First-principles data

## EuIr4In2Ge4 (space group I-42m)
r²SCAN+U results
antiferromagnetic-to-paramagnetic transition temperature: 3.3 K
mean-field ordering temperature: 5.2 K
TCW: -11 K
energy width of the spin-wave spectrum: 0.45 meV
maximum spin-wave velocity: 0.24 km s⁻¹

## monoclinic Tl₂HgMnCl₆ (space group C2/m, #12)
r²SCAN+U+rVV10 results
antiferromagnetic-to-paramagnetic transition temperature: 30 K
mean-field ordering temperature: 47 K
energy width of the spin-wave spectrum: 7.8 meV
maximum spin-wave velocity: 5.8 km s⁻¹
minimum spin-wave velocity: 1.5 km s⁻¹

## tetragonal KMnBi (space group P4/nmm, #129)
DFT-r2SCAN results
antiferromagnetic-to-paramagnetic transition temperature: 212 K
mean-field ordering temperature: 681 K
maximum spin-wave velocity: 24 km s⁻¹

## tetragonal FePd₃Al₄ (space group P4/mmm, #123)
DFT-r2SCAN results
remark: The state that began with all its spins parallel has lost its moments, and lies 100 meV per spin above this order in r2SCAN, which is far less than parallel spins do in the model. So its spins don't follow the model, and none of these values can be relied on
antiferromagnetic-to-paramagnetic transition temperature: 439 K
energy width of the spin-wave spectrum: 331 meV

## orthorhombic Eu₂SnS₄ (space group Pbam, #55)
r²SCAN+U results
antiferromagnetic-to-paramagnetic transition temperature: 17 K
mean-field ordering temperature: 24 K
TCW: 11 K
energy width of the spin-wave spectrum: 3.8 meV
maximum spin-wave velocity: 0.45 km s⁻¹
minimum spin-wave velocity: 0.35 km s⁻¹

## hexagonal Mn₄Te₃Se (space group P6̄m2, #187)
DFT-r2SCAN results
antiferromagnetic-to-paramagnetic transition temperature: 375 K
mean-field ordering temperature: 501 K
TCW: -566 K
energy width of the spin-wave spectrum: 58 meV
maximum spin-wave velocity: 26 km s⁻¹
minimum spin-wave velocity: 17 km s⁻¹

## tetragonal Sr₂CoZnN (space group P4/mmm, #123)
DFT-r2SCAN results
antiferromagnetic-to-paramagnetic transition temperature: 460 K
mean-field ordering temperature: 859 K
maximum spin-wave velocity: 340 km s⁻¹

## monoclinic Li₂NiMn₂TiO₈ (space group C2/m, #12)
DFT-r2SCAN results
antiferromagnetic-to-paramagnetic transition temperature: 70 K
mean-field ordering temperature: 149 K
TCW: -74 K
energy width of the spin-wave spectrum: 41 meV
maximum spin-wave velocity: 3.1 km s⁻¹
minimum spin-wave velocity: 1.2 km s⁻¹

## Ba2MnAs2 (space group Ibam)
DFT-r2SCAN results
antiferromagnetic-to-paramagnetic transition temperature: 64 K
mean-field ordering temperature: 573 K
TCW: -660 K

## monoclinic Mn₂Si(P₂O₇)₂ (space group C2/c, #15)
r²SCAN+U results
antiferromagnetic-to-paramagnetic transition temperature: 0.97 K

## Ti3WMn2 (space group P4/mmm)
DFT-r2SCAN results
antiferromagnetic-to-paramagnetic transition temperature: 993 K
mean-field ordering temperature: 1300 K
TCW: 1140 K
energy width of the spin-wave spectrum: 514 meV
maximum spin-wave velocity: 32 km s⁻¹
minimum spin-wave velocity: 27 km s⁻¹

## orthorhombic Zr₂Ti₃In₃ (space group Immm, #71)
DFT-r2SCAN results
antiferromagnetic-to-paramagnetic transition temperature: 136 K
mean-field ordering temperature: 252 K
TCW: -0.55 K
energy width of the spin-wave spectrum: 244 meV